{"formula": "Ni2BrCl3", "sg": "P-1, #2", "case": "50% unlike-species pairs, P-1 ordering", "xc": "B3LYP", "remark": "doubtful: it includes the strain energy of another functional's geometry", "total energy with respect to the P1 configuration with 50% unlike-atom pairs [meV/atom]": -1.431}
{"formula": "ZnGa2SeTe3", "sg": "C2, #5", "xc": "HSE06", "total energy with respect to the P1 configuration with 50% unlike-atom pairs [meV/atom]": -1.033}
{"formula": "FrCs3H4O4", "sg": "P1", "case": "P1 order with 45% unlike pairs", "xc": "PET-MAD-S 1.6 (machine-learned potential)", "total energy with respect to the P1 configuration with 50% unlike-atom pairs [meV/atom]": 1.928}
{"formula": "BaAu2SiS3Se", "sg": "C2, #5", "case": "40% unlike-species pairs, C2 ordering", "xc": "r²SCAN", "total energy with respect to the P1 configuration with 50% unlike-atom pairs [meV/atom]": -1.044}
{"formula": "InGa3Al2As2Sb4", "sg": "P1, #1", "case": "36% unlike-species pairs, P1 ordering", "xc": "HSE06", "total energy with respect to the P1 configuration with 50% unlike-atom pairs [meV/atom]": 6.688}
{"formula": "Cu3AgAl3", "sg": "P1", "case": "P1 order with 42% unlike pairs", "xc": "r²SCAN+SOC", "remark": "doubtful: it includes the strain energy of another functional's geometry", "total energy with respect to the P1 configuration with 50% unlike-atom pairs [meV/atom]": 1.360}